DFT results

formula	symmetry	case	functional	E_vac − E_CBM [eV]
Fr2RbLuF6 (francium rubidium lutetium fluoride)	Fm-3m, cubic	(110) surface, 10.2 Å slab	DFT (PBEsol)	1.87